DFT results

rev-vdW-DF2 gives the surface reaction SiH3SiH2SiH2_ads → SiH3SiH2_ads + SiH2_ads on tetragonal MoSi2(112), Si termination (remark: not checked against measurements) a surface reaction energy ΔE, each adsorbate in its own cell of -0.50 eV.
RPBE//r²SCAN+rVV10 gives the etch step ClF3(g) → Cl (on 3 Nb) + 3 F (each on 3 Nb) (ClF3 breaking its Cl-F bond) on clean Nb(110) (1.23 nm² cell) (remark: not checked against measurements) an E(product) − E(separated reactants) of -13.42 eV.
rev-vdW-DF2 gives the decomposition of surface-bound CH2CH(CH2)O to surface-bound CH2CHCH2 and oxygen adatom on Mo(111) (remark: not checked against measurements) a surface reaction energy ΔE, each adsorbate in its own cell of -1.24 eV.
optB88-vdW//rev-vdW-DF2 gives scission of surface-bound Rh(CH2CHCH)(CO)2 into surface-bound Rh(CO)2 and CH2CHCH on Rh(111) (remark: this method puts whole depositions too far uphill) a surface reaction energy ΔE, each adsorbate in its own cell of 0.12 eV.
r²SCAN+rVV10//rev-vdW-DF2 predicts that hydrogen transfer from adsorbed CH3CH(CH3)CH3 to the N-terminated ε-TaN(10-11) surface to form adsorbed CH3C(CH3)CH3 (remark: not checked against measurements) has a surface reaction energy ΔE, each adsorbate in its own cell of -0.65 eV.
HSE06-D3(BJ)//r²SCAN+rVV10 gives the reaction O-[C3H9Si]* + MoF6 → O-MoF5* + [C3H9Si]F at a full inhibitor layer of (dimethylamino)trimethylsilane (bound by SiMe3(NMe2) + H* → SiC3H9* + C2H7N; 2.8 per nm²), less one molecule per cell, on amorphous SiO2 surface with an OH density of 4.1 nm⁻² (1.45 nm² cell) (remark: not checked against measurements; one patch of a glass that a learned potential made; the slab has a lower form) a ΔE_r for forming the adsorbed products from the non-interacting reactants of -0.45 eV.
r²SCAN+rVV10//rev-vdW-DF2 predicts that the reaction Ru(Me-amd)2(CO)* → Ru(Me-amd)(CO)* + Me-amd* on Al-terminated RuAl(100) (Me-amd: N,N'-dimethylacetamidinate) (remark: this method puts whole depositions too far uphill) has a surface reaction energy ΔE, each adsorbate in its own cell of -0.59 eV.
r²SCAN+rVV10 gives the reaction [C5H6O2]H* + Hf(OtBu)4 → [C5H6O2]Hf(OtBu)3* + tBuOH (Hf(OtBu)4 = tetrakis(tert-butoxo)hafnium) at a full inhibitor layer of acetylacetone (enol) (bound by Hacac → C5H7O2* + ½ H2; 2.5 per nm²), less one molecule per cell, on bare Ru(0001) (1.57 nm² cell) (remark: not checked against measurements) a ΔE_r for forming the adsorbed products from the non-interacting reactants of -0.68 eV.